Calculated properties

* MgMnTe2 (space group No. 115), window: 50 140: r²SCAN strongest infrared line between 50 and 140 cm⁻¹ 54 cm⁻¹, strength of the strongest infrared line between 50 and 140 cm⁻¹ 0 km/mol per formula unit, strength per volume of all the infrared lines between 50 and 140 cm⁻¹ 0.00 km/mol per Å³, share of the strongest infrared line between 50 and 140 cm⁻¹ in the strength of all 0.00 %, highest vibration at Γ, without the longitudinal shift 262 cm⁻¹
* BaRuSi (space group No. 129): r²SCAN volume 29.9 Å³/atom
* AlTa2O6 (space group No. 136): PBE0 calculated least direct gap 2.29 eV, calculated band gap with spin-orbit coupling 2.18 eV, density 8.39 g/cm³, energy above competing phases 42 meV/atom
* Ba2CdAsP (space group No. 36), gap: own, wavelength: 589, thickness: 500: r2SCAN with independent particles and HSEsol's gap, where absorption reaches 1 per μm photon energy at which absorption reaches 1 per μm 1.40 eV
* LiFeGe2O6 (space group No. 15): Boltzmann equation in the hybrid HSE06 (remark: without scattering by spins) ratio of the best direction's lattice thermal conductivity to the worst's at 300 K by the Boltzmann equation in HSE06 1.86, lattice thermal conductivity in its worst direction at 300 K by the Boltzmann equation in HSE06 4.26 W/(m K), mean lattice thermal conductivity in HSE06 at 300 K 5.5 W/(m K)
* post-perovskite CaPtO3: Boltzmann equation in the hybrid HSE06 share of the lattice thermal conductivity that is tunnelling between modes at 300 K by the Boltzmann equation in HSE06 0.73 %, ratio of the best direction's lattice thermal conductivity to the worst's at 300 K by the Boltzmann equation in HSE06 4.12, lattice thermal conductivity in its worst direction at 300 K by the Boltzmann equation in HSE06 11.50 W/(m K), mean width of the phonons, as a share of their frequency, in HSE06 at 300 K 0.8 %, mean lattice thermal conductivity at 300 K by the Boltzmann equation in HSE06 27.17 W/(m K)
* La6Pt4Bi (space group No. 63): r²SCAN (remark: the magnetic order is undecided) magnetic moment 0.06 μB/atom
* La3GaTe6 (space group No. 36): perturbation theory (r2SCAN) electronic permittivity, as AMSET was given it 8.5
* BaZnGeSe4 (space group No. 40): r²SCAN largest coupling of a longitudinal thickness vibration 0.38 %, largest longitudinal piezoelectric strain coefficient 4.8 pC/N, largest longitudinal piezoelectric stress coefficient 0.12 C/m², largest transverse coefficient e31,f of a clamped film 0.14 C/m², largest longitudinal piezoelectric voltage coefficient 58.6 mV m/N, largest harvesting figure e31,f²/ε 0.3 GPa
* Au4SnO4 (space group No. 86): strained cells' stresses (r2SCAN) longitudinal modulus, as AMSET was given it 79 GPa
* K2Ga4O7 (space group No. 20): PBE0 electronic permittivity 2.84, lowest optical vibration at Γ -23 cm⁻¹, highest vibration at Γ, with the longitudinal shift 883 cm⁻¹
* Ruddlesden-Popper Ba2ZrS4: AFQMC on the volume (with the RPA's size correction and r2SCAN's curve) volume by AFQMC 27.53 Å³ per atom, bulk modulus by AFQMC 63 GPa
* ordered Hf0.2Zr0.8N (space group No. 166): r²SCAN calculated band gap 0.00 eV
* Y8P3S4 (space group No. 12): linear response in r2SCAN electron-phonon coupling λ 0.29
* Mg2Ti3O8 (space group P63mc): r2SCAN+U shear modulus 71 GPa, Young's modulus 184 GPa
* Sr3Pd2Au3 (space group No. 63): GGA-PBEsol density 9.12 g/cm³, energy above competing phases 66 meV/atom, states at Fermi level 0.39 per eV per atom